DFT results

r2SCAN+rVV10 predicts that the band of the rock of CH3 bonded to Si (mixed with the motion of the slab's own bonds; the 2nd highest in wavenumber of 3 such; 3 modes per cell) at the reacting site after the step O-H* + SiMe3(NC4H8) → O-SiMe2(NC4H8)* + CH4 on a-SiO<sub>2</sub> terminated by OH at an areal density of 4.1 nm⁻² (1.5 nm² cell) (remark: one small patch, and a learned potential made the glass; the product may have lower forms) has a portion of the band attributable to the stated motion of 27 %.